First-principles data

| formula | symmetry | functional | remark | formation energy [eV/atom] |
|---|---|---|---|---|
| Ag2GeTe4Zn | I-42m, no. 121 | rSCAN | doubtful: it includes the strain energy of another functional's geometry | -0.19 |
| TiMoGe4 | F222 | TM | - | -0.43 |
| Ba4Zn2Sb3P | Cm | r2SCAN+rVV10 | - | -1.06 |
| FLuMoO4 | P-1, no. 2 | DFT (PBEsol) | - | -2.82 |